DFT results

formula  symmetry  system  functional  remark  result
NiMnF<sub>5</sub>  Immm  -  r2SCAN+U  -  D<sub>calc</sub> 3.85 g/cm^3
Sc2ZrOs2Cd  P4/mmm  -  DFT (r2SCAN)  -  volume 18.6 Å3/atom
Y<sub>4</sub>Se<sub>3</sub>  Pm-3m  -  DFT (r2SCAN)  -  D<sub>calc</sub> 5.34 g/cm^3; E<sub>coh</sub> 5.09 eV atom⁻¹; total density of states (TDOS) at E<sub>F</sub> 0.48 per eV per atom
MoCoP  Pnma  -  DFT (r2SCAN)  -  D<sub>calc</sub> 8.61 g/cm^3; formation energy ΔE<sub>cp</sub> relative to the most competing phases -84 meV per atom; E<sub>coh</sub> 5.14 eV atom⁻¹; total density of states (TDOS) at E<sub>F</sub> 0.36 per eV per atom
Ba<sub>2</sub>Fe<sub>4</sub>Cr<sub>2</sub>O<sub>11</sub>  C2  -  r2SCAN+U  -  site magnetic moment (max.) 3.69 μ_B; magnetisation μ<sub>0M</sub> 0.00 T; min(E<sub>non</sub>-FM) − E<sub>FM</sub> -221 meV per magnetic atom
ZrCuAl<sub>2</sub>  R-3m  -  PBEsol, at 300 K with vibrations  -  PBEsol volume at 300 K including vibrational effects 15.97 Å3/atom
KLuO2  R-3m  -  hybrid DFT (HSE06)  -  calculated minimum direct band gap 5.43 eV
Na2MnF4  P-3  -  DFT (r2SCAN)  -  volume 13.5 Å3/atom
TlNbOCl<sub>4</sub>  C2  -  r2SCAN+rVV10  -  volume 23.8 Å3/atom
Sr<sub>2</sub>CmTaO<sub>6</sub>  P2<sub>1</sub>/c  -  DFT (r2SCAN)  -  D<sub>calc</sub> 7.94 g/cm^3; formation energy ΔE<sub>cp</sub> relative to the most competing phases -14 meV per atom; E<sub>coh</sub> 6.58 eV atom⁻¹
BeIn2S4  Fd-3m  -  DFT (r2SCAN)  -  formation energy -0.81 eV atom⁻¹
Ni<sub>3</sub>Sb<sub>2</sub>S<sub>2</sub>  R-3c  -  DFT (r2SCAN)  -  volume 17.2 Å3/atom
LaIrGa  Pnma  -  DFT (r2SCAN)  -  volume 20.8 Å3/atom
Lu<sub>4</sub>V<sub>3</sub>ReO<sub>14</sub>  R-3m  -  r2SCAN+U  -  site magnetic moment (max.) 1.21 μ_B; magnetisation μ<sub>0M</sub> 0.28 T; min(E<sub>non</sub>-FM) − E<sub>FM</sub> 27.1 meV per magnetic atom
LuCuAu  Imm2  -  DFT (r2SCAN)  -  formation energy -0.58 eV atom⁻¹
Pb(OH)2  Pnnm  -  r2SCAN+rVV10  -  total magnetic moment per atom 0.00 μB per atom
NaTiF<sub>5</sub>  P2<sub>1</sub>/m  -  r2SCAN+rVV10  -  incompressibility 34 GPa
C<sub>4</sub>O<sub>2</sub>N<sub>4</sub>S<sub>2</sub>  C2/m  -  r2SCAN+D4  -  calculated electronic band gap 2.55 eV
Co<sub>2</sub>Ni<sub>2</sub>Zn  I4/mmm  u: 6.0, double counting: fixed, kelvin: 600  PBEsol+DMFT at 600 K with U = 6 eV and a fixed double counting, paramagnetic  -  E<sub>g</sub> (DMFT, paramagnetic) 0.0 eV; DMFT mass enhancement 2.1; γ per formula unit (DMFT) 61.1 mJ/(mol K²); largest persistent on-site moment along one axis in the paramagnetic DMFT solution 0.9 μ_B; largest DMFT instantaneous on-site magnetic moment (z component) 1.66 μ_B
Na2CrCl4  P21/c  -  r2SCAN+U fit to orders  -  magnon band width W<sub>mag</sub> (fit to spin configurations) 2 meV; Weiss temperature θ from a fit to spin-configuration energies -4 K; magnon velocity from energy mapping 0.6 km/s; T_N^MF (total-energy mapping) 10 K
BaV6O12  I4/m  -  r2SCAN+U  the magnetic order is undecided  total magnetic moment per atom 0.42 μB per atom
MnLu3C4  Immm  -  DFT (r2SCAN)  -  G-modulus 116.9 GPa; elastic modulus 278 GPa
LiMn<sub>4</sub>O<sub>8</sub>  Cm  -  r2SCAN+U  -  site magnetic moment (max.) 3.24 μ_B; magnetisation μ<sub>0M</sub> 0.00 T; min(E<sub>non</sub>-FM) − E<sub>FM</sub> -4 meV per magnetic atom
Pr<sub>2</sub>Mn<sub>2</sub>O<sub>7</sub>  Fd-3m  -  r2SCAN+U  4f moments left out  total magnetic moment per atom 0.55 μB per atom
MnFeO<sub>3</sub>  Cc  start: r²SCAN  G₀W₀@r2SCAN  -  fundamental gap from single-shot GW on top of r²SCAN 1.38 eV; G0W0/r2SCAN lowest spin-allowed direct bandgap 1.66 eV; energy separation between spin-up and spin-down conduction band edges from one-shot GW on r2SCAN 0.00 eV; exchange splitting of the valence band maximum from G₀W₀ on top of r²SCAN 0.00 eV
RbAu (rubidium auride)  Cmcm  -  DFT (PBE)  -  calculated electronic band gap 0.18 eV
AgBI<sub>4</sub>  Aea2  -  r2SCAN+rVV10  -  calculated electronic band gap 2.64 eV
Li<sub>2</sub>GeN<sub>2</sub>  P-3m1  -  a learned potential, on a structure that the potential relaxed and DFT didn't  -  volume of the MLFF-optimized structure without DFT optimization 8.42 Å3/atom; MLIP formation energy (MLIP-relaxed structure, no DFT relaxation) -0.343 eV atom⁻¹; energy relative to competing phases from a machine-learning potential, on a geometry optimized with the potential but not with DFT 208 meV per atom
FeCoAl<sub>5</sub>  Cm  -  DFT (r2SCAN)  -  total magnetic moment per atom 0.00 μB per atom
CuCrHfSe<sub>4</sub>  Imma  -  DFT (r2SCAN)  -  site magnetic moment (max.) 2.95 μ_B; magnetisation μ<sub>0M</sub> 0.00 T; min(E<sub>non</sub>-FM) − E<sub>FM</sub> -10 meV per magnetic atom
Pd5In6  P4/mmm  -  DFT (PBE)  -  G-modulus 29 GPa; elastic modulus 79 GPa
Sc3SnB4  P-6m2  -  DFT (PBE)  -  D<sub>calc</sub> 4.68 g/cm^3; formation energy ΔE<sub>cp</sub> relative to the most competing phases 27 meV per atom; E<sub>coh</sub> 5.83 eV atom⁻¹; total density of states (TDOS) at E<sub>F</sub> 0.50 per eV per atom